Within r2SCAN, the complex formed by substitutional Ca on the Al site and the H interstitial (Ca(Al)–H(i)) in AlN (in its lowest form at each charge) (remark: not checked against measurements) is found to have a lowest principal value of the elastic dipole tensor for q = +1, EF = E_VBM (positive = expansive) of 16.2 eV, an intermediate principal value of the elastic dipole tensor (positive = expansive) for charge state +1, Fermi level at the VBM of 16.4 eV and a largest principal value of the elastic dipole tensor in charge state +1 with the Fermi level at the VBM (positive for lattice expansion) of 21.9 eV.
Ge on Y's site next to a vacancy of O in cubic Y2O3 (Ia-3) (in its lowest form at each charge) was studied in HSE06 (remark: not checked against measurements), where its lowest principal value of the elastic dipole tensor for q = +3, EF = E_VBM (positive = expansive) equals -10.3 eV, its intermediate principal value of the elastic dipole tensor (positive = expansive) for charge state +3, Fermi level at the VBM equals -5.8 eV and its largest principal value of the elastic dipole tensor in charge state +3 with the Fermi level at the VBM (positive for lattice expansion) equals -1.8 eV.
Within HSE06, the complex formed by substitutional Mg on the Al site and substitutional Zr on the Al site (MgAl–ZrAl) in alpha-Al2O3 (R-3c, #167) (in its lowest form at each charge) (remark: the supercell may bias an open shell's anisotropy; not checked against measurements) is found to have a lowest principal value of the elastic dipole tensor for q = -1, EF = E_VBM (positive = expansive) of 18.8 eV, an intermediate principal value of the elastic dipole tensor (positive = expansive) for charge state -1, Fermi level at the VBM of 30.2 eV and a largest principal value of the elastic dipole tensor in charge state -1 with the Fermi level at the VBM (positive for lattice expansion) of 32.9 eV.
Within DD-r2SCAN, the complex formed by substitutional Si on the As site and the H interstitial (Si(As)–H(i)) in cubic BAs (in its lowest form at each charge) (remark: not checked against measurements) is found to have a lowest principal value of the force dipole tensor at defect charge q = 0 (positive when it dilates the crystal) of 1.4 eV, a P2 (q = 0), elastic dipole tensor eigenvalue with P1 ≤ P2 ≤ P3 (positive for expansion) of 2.1 eV and a largest eigenvalue of the defect force-dipole tensor at charge 0 (positive when the defect expands the lattice) of 8.8 eV.